hexagonal niobium monosulfide [P6̄m2], substitutional iron impurity at the niobium site (FeNb), 25% Fe
functional: DFT (PBEsol)
D(E) averaged from about 0.4 eV below to about 0.4 eV above EF: 0.646 states/eV per atom
degree of spin polarisation around EF: 0.31 %
cell spin magnetic moment: 0.619 μB
max. atomic spin moment ms: 0.614 μB

Mg3HfAu4 [P4/mmm], Cd substituting for Mg (site 1 of 2), 1 in 12
functional: DFT (PBEsol)
D(E) averaged from about 0.4 eV below to about 0.4 eV above EF: 0.454 states/eV per atom

orthorhombic As2 B3 In1 P2 [Amm2], neutral phosphorus on the arsenic site (PAs), 72-atom cell
functional: hybrid DFT (HSE06)
D(E) averaged from about 0.4 eV below to about 0.4 eV above EF: 0.010 states/eV per atom

tetragonal Mo4 Si3 V1 [I4/mcm]
functional: DFT (LDA)
D(E) averaged from about 0.4 eV below to about 0.4 eV above EF: 0.638 states/eV per atom

trigonal Al8 Ca1 Mg3 [P3m1], substitutional tin impurity at the aluminum site (SnAl) (site 4 of 4), 1 in 24
functional: r2SCAN+SOC
D(E) averaged from about 0.4 eV below to about 0.4 eV above EF: 0.404 states/eV per atom

tetragonal Al1 Ba12 Zn2 [I4/m]
functional: r2SCAN+SOC
D(E) averaged from about 0.4 eV below to about 0.4 eV above EF: 1.091 states/eV per atom

trigonal Al3 Cu1 Si2 Zr3 [P31m], neutral zirconium on the copper site (ZrCu), 54-atom cell
functional: TM
D(E) averaged from about 0.4 eV below to about 0.4 eV above EF: 0.506 states/eV per atom

cubic Fe1 Ga12 Y4 [Im3̄m], neutral yttrium self-interstitial (Yᵢ), 34-atom cell
functional: DFT (PBEsol)
D(E) averaged from about 0.4 eV below to about 0.4 eV above EF: 0.405 states/eV per atom
max. atomic spin moment ms: 0.000 μB

MoN [Pm-3m], C substituting for N, 1 in 12
functional: PBEsol+D3(BJ)-ATM
D(E) averaged from about 0.4 eV below to about 0.4 eV above EF: 0.371 states/eV per atom

rhombohedral As2 Bi1 Sb1 [R3m]
functional: DFT (LDA)
D(E) averaged from about 0.4 eV below to about 0.4 eV above EF: 0.202 states/eV per atom

La5Co2Ge [Fmmm], neutral Ge-on-Co antisite, 32-atom cell
functional: r2SCAN+rVV10
D(E) averaged from about 0.4 eV below to about 0.4 eV above EF: 0.835 states/eV per atom

orthorhombic Pd3 Si4 Sr2 Zn1 [C222], substitutional lead impurity at the silicon site (PbSi) (site 3 of 3), 1 in 12
functional: r2SCAN+SOC
D(E) averaged from about 0.4 eV below to about 0.4 eV above EF: 0.375 states/eV per atom

cubic Ir1 Pd1 Ti6 [Pm3̄]
functional: DFT (r2SCAN)
D(E) averaged from about 0.4 eV below to about 0.4 eV above EF: 1.276 states/eV per atom

hexagonal Cu3 Sn1 [P6₃/mmc]
functional: DFT (r2SCAN)
D(E) averaged from about 0.4 eV below to about 0.4 eV above EF: 0.253 states/eV per atom

cubic perovskite BaNbO₃
functional: BEEF-vdW
D(E) averaged from about 0.4 eV below to about 0.4 eV above EF: 0.262 states/eV per atom

orthorhombic ordered BaMg₂Sn₁.₅Ge₀.₅ [C222]
functional: SOGGA11
D(E) averaged from about 0.4 eV below to about 0.4 eV above EF: 0.292 states/eV per atom